DFT results

r²SCAN+rVV10 with HSE06 band edges run on trigonal MgAl₂C₂(101̄1)/orthorhombic BaCu₂Se₂(100) interface finished: VBO (MgAl₂C₂ relative to BaCu₂Se₂) = 0.08 eV, CBO (MgAl₂C₂ relative to BaCu₂Se₂) = 0.92 eV